Calculated properties

crystal & space group & case & functional & remark & result \\
\hline
U2SbAsSe2 & P2_1/m & (010) surface, film 4.0 angstroms in thickness & LDA & - & average DOS within approximately ±0.2 eV of the Fermi level 2.758 states/eV per atom; spin polarization near the Fermi level 99.73 %; maximum site-projected spin moment 2.243 Bohr magnetons \\
hR24-WB3 & R-3m & (10-10) surface, film 7.5 angstroms in thickness & HSE06 & - & average DOS within approximately ±0.2 eV of the Fermi level 0.224 states/eV per atom \\
V3Mo3Si2 & R32 & (10-10) surface, film 9.7 angstroms in thickness & HSE06 & - & average DOS within approximately ±0.2 eV of the Fermi level 0.504 states/eV per atom \\
TbNi2P2 & I4/mmm & (100) surface, film 5.7 angstroms in thickness & PBEsol+SOC & - & average DOS within approximately ±0.2 eV of the Fermi level 1.960 states/eV per atom; maximum site-projected spin moment 5.735 Bohr magnetons; magnitude of the largest atomic orbital magnetic moment 1.890 Bohr magnetons \\
TiCuGeSi & P4/nmm & - & vdW-DF3-opt2 & - & average DOS within approximately ±0.2 eV of the Fermi level 0.516 states/eV per atom \\
Ti3V2N4 & C2/m & - & PBEsol & - & average DOS within approximately ±0.2 eV of the Fermi level 0.320 states/eV per atom; Voigt–Reuss–Hill shear modulus 163.3 GPa; E_VRH 403.8 GPa; ν_H 0.236; polycrystalline longitudinal elastic wave velocity v_l 9.127 km/s; polycrystalline shear wave velocity 5.364 km/s \\
SrMnSi & P4/nmm & (100) surface, film 7.9 angstroms in thickness & PBEsol & - & average DOS within approximately ±0.2 eV of the Fermi level 0.587 states/eV per atom; spin polarization near the Fermi level 19.81 %; maximum site-projected spin moment 2.135 Bohr magnetons \\
V4Mo3 & R-3m & (0001) surface, 18.6 Å film & PBEsol & - & average DOS within approximately ±0.2 eV of the Fermi level 0.898 states/eV per atom \\
V2MoS6 & C2/m & nanosheet, 1 monolayer & r2SCAN+D3(BJ) & - & average DOS within approximately ±0.2 eV of the Fermi level 0.380 states/eV per atom \\
Ta2Al & I4_1/amd & (001) surface, film 12.9 angstroms in thickness & PBEsol & - & average DOS within approximately ±0.2 eV of the Fermi level 0.630 states/eV per atom \\
Pt3GeBi5 & P31m & (10-10) surface, 17.1 Å film & PBEsol & doubtful & average DOS within approximately ±0.2 eV of the Fermi level 0.518 states/eV per atom \\
CaNiGa2 & Cmcm & - & r2SCAN & - & average DOS within approximately ±0.2 eV of the Fermi level 0.438 states/eV per atom \\